{"formula": "wurtzite AlN", "case": "complex of Zr at the Al position and a N monovacancy, charge -1, spin 1/2, about Cs symmetry, nucleus: N with 4 Al at 1.87 to 1.95 Å, 3.52 Å from the atom with the most spin, mean of 2 alike", "xc": "r2SCAN on HSE06 geometries", "remark": "the sign means little, as η is near 1", "¹⁴N NQCC [MHz]": 0.26}